{"formula": "C17H16O4", "sg": "P1", "xc": "r2SCAN+rVV10 shifted to the HSE06 gap", "E_onset (direct absorption, α = 1/μm) [eV]": 4.12, "calculated absorption onset energy minus bandgap [eV]": 0.13, "E_onset (direct absorption, α = 10/μm) [eV]": 4.16, "linear absorption coefficient (direct transitions, 589 nm) [per μm]": 0.00, "ideal solar cell efficiency for a 0.5 μm thick absorber with direct absorption only [%]": 0.0}